CoFe2Gd2Si9 in No. 63
functional: PBE+U
E_form: -0.35 eV/atom

Bi2Se3 in No. 62, pressurized to 3 GPa
functional: r²SCAN+rVV10
average electron effective mass: 0.28 m_0
lab value: Bi2Se3 (trigonal, R-3m) at ambient pressure: electron mass = 0.15 m_e (density-of-states)

NiFeBP in No. 6, pressurized to 6 GPa
functional: LDA
density of electronic states g(E) within roughly 0.2 eV on either side of the Fermi level: 0.561 states/eV per atom

SnTiBa2Se6 in No. 123
functional: RPBE
remark: doubtful: it includes the strain energy of another functional's geometry
E_form: -1.01 eV/atom

ReMoW2S8 in No. 156, pressurized to 8 GPa
functional: PBE+D3(BJ)
density of electronic states g(E) within roughly 0.4 eV on either side of the Fermi level: 0.232 states/eV per atom

Al3InP2Sb2 in No. 160
functional: r²SCAN
E_form: -0.38 eV/atom

SnGeS2Se2, sheet, +2% uniaxial strain along a shortest lattice vector, other dimensions held
functional: MS2
ionisation energy: 6.26 eV

Pd3Co2Si10 in No. 139
functional: vdW-DF
density of electronic states g(E) within roughly 0.4 eV on either side of the Fermi level: 0.342 states/eV per atom